Crystal & Space group & Case & Functional & Surface energy per unit area [J m⁻²] \\
\hline
cubic palladium telluride Pd7Te & Fm-3m & (331)-oriented surface & r2SCAN & 1.4 \\